B2 RuSi, (001)-plane biaxial strain: +1% by PET-OMat-S (machine-learned potential) => volume 12.8 Å³ per atom
Ru2Co2NiSi10 in R3m, -1.5% uniaxial strain along [0001] by SevenNet-0 (machine-learned potential) => volume 13.8 Å³ per atom